formula; symmetry; functional; reflectivity at 450 nm [%]; reflectivity at 550 nm [%]; reflectivity at 633 nm [%]; reflectivity at 650 nm [%]
Fr2Te2Se3; C2/m; r2SCAN+rVV10; 30; 36; 46; 48
rhombohedral CuAuSbTe; R-3m; DFT-r2SCAN; 50; 64; 68; 68
PdPtAl; P63/mmc; DFT-r2SCAN; 55; 59; 61; 62
trigonal CaScCu2Si2; P-3m1; DFT-r2SCAN; 43; 53; 55; 54